DFT results

According to r²SCAN on r²SCAN+rVV10 geometries, intact adsorbed MeSO3H on amorphous HfO2 with 6.7 OH per nm² (coverage 0.84 per nm²) (remark: one small patch, and a learned potential made the glass; at best metastable, as a reacted form is lower) has a ΔE_vac relative to the adsorbate-free surface of 0.60 eV.